Simulation summary

crystal & space group & system & functional & remark & result \\
\hline
Au₁₀Zn₂Bi & P-1 & neutral C in an interstitial position, calculated in a cell of 26 atoms & DFT (PBEsol) & - & DOS within ~0.4 eV of EF 0.320 states/eV per atom \\
YAsSe & Pnma & (010) facet, 7.7 Å thin film & vdW-DF & doubtful: it includes the strain energy of another functional's geometry & surface energy γ 0.72 J m⁻² \\
LaNi4Ga6 & P-6m2 & - & HSE06 hybrid DFT & - & calculated VBM–CBM gap 0.00 eV \\
IrCo₂ & P-6m2 & (11-20) facet, 7.8 Å thin film & HSE06 hybrid DFT & not the ground state & DOS within ~0.2 eV of EF 0.254 states/eV per atom \\